Calculated properties

With PBEsol on rescaled r2SCAN geometries, we obtain for interstitial hydrogen (H_i) diffusion in tetragonal tungsten disilicide (#139) (remark: not checked against measurements) a migration energy Em within the (001) plane excluding ZPE of 0.38 eV and a migration energy Em within the (001) plane including r2SCAN ZPE of 0.38 eV.

Calculations on a wurtzite Al0.67Sc0.33N(0001) capacitor with short-circuited Mo(110) electrodes (8 cation planes thick, ordered alloy with zigzag chains of the rarer cation, bcc Mo strained to fit the film, abrupt single-domain model, with Al in place of the metal of the electrode's first plane at its top interface, polarized away from the top interface) with LDA on r2SCAN+rVV10 geometries (remark: not checked against measurements; an electrode reconstructed) yield a modification-induced shift of the top electron barrier height relative to the unmodified interface of -0.32 eV.

With DD-PBE0 on HSE06 geometries, we obtain for the Hf_Al–B_Al pair in wurtzite aluminum nitride (charge 0, spin 1/2, about C1 symmetry, nucleus: Al with 4 N at 1.89 to 1.90 Å, 5.33 Å from the atom with the most spin) an aluminum-27 nuclear quadrupole coupling eQV_zz/h of 1.46 MHz and a spin density integrated over the atom's Voronoi cell of 0.011 electrons.

With r2SCAN+rVV10, we obtain for aniline adsorbed on 4H-SiC(000-1), with one H on each top C atom (adsorbed without dissociation, 1.02/nm²) a surface distortion energy of 0.00 eV, an E_def(adsorbate) of 0.00 eV, a ΔE_int of the deformed adsorbate and slab of -0.51 eV and an E_ads,nl (nonlocal dispersion part of the adsorption energy) of -0.37 eV.